Calculated properties

With r²SCAN, we obtain for an extra Mg atom in amorphous Ti37Al27C36 (relaxed from the largest voids, mean over sites) (remark: a learned potential made the glass) a magnetic moment of Mg (at rest) of 0.0 μB and a distance from Mg to its nearest atom (at rest) of 2.19 Å.